DFT results

1T-PtTe2, (0001) in-plane biaxial strain of -2.4%, no out-of-plane cell relaxation by r2SCAN → lowest optical phonon at the zone centre (negative if imaginary) 114.6 cm⁻¹
Hg1 K2 Se1 in No. 225 by vdW-DF2 → bulk modulus 21 GPa
Ag2 Pd1 Pt5 in No. 71, uniaxial strain ε = -1.6% along [001] by EAM (force field) (remark: without LO-TO splitting) → top optical phonon 218 cm-1
CdMg4S4Se in I-4m2 by PBEsol → shear modulus (Hill average) 17.24 GPa, Young's modulus (Hill average) 46.92 GPa, elastic constant C11 85.95 GPa, elastic constant C12 33.72 GPa, elastic constant C13 49.72 GPa
Ga1 Ge1 K1 S3 Se1 in No. 1 by PET-OMAD-S+D3(BJ) (machine-learned potential) → energy of formation -0.77 eV/atom
As1 Ca4 Cl1 Te2 in No. 139 by PET-MAD-S 1.6 (machine-learned potential) → elastic constant C44 19.44 GPa, Poisson's ratio (Hill average) 0.233, longitudinal speed of sound in a polycrystal 4.297 km/s, transverse speed of sound in a polycrystal 2.536 km/s, elastic Debye temperature 269.4 K
Pt2Mo-type VNi2 in No. 71, uniaxial strain ε = +3% along [001] by r2SCAN+rVV10 → density of states within about 0.2 eV of the Fermi level 0.806 states/eV per atom, mean Fermi velocity 3.554 10⁵ m/s, energy relative to the unstrained cell 7.932 meV/atom, uniaxial stress, positive in tension 7.443 GPa
HgGaAlSeTe3 in P1 by HSEsol → lowest optical phonon at the zone centre (negative if imaginary) 42.96 cm⁻¹